First-principles data

At the HISS level, tin incorporated on the hafnium sublattice paired with an interstitial hydrogen atom in m-HfO2 (net spin 0 μB at charge -1 and 1 μB at charge -2, in a metastable form at charge -2) (remark: one charge is never the lowest (negative U); the pair isn't bound at some charges; the host also self-traps holes; such values missed their lab check) shows a photon energy of vertical emission on hole capture at charge -2, if radiative of 4.46 eV.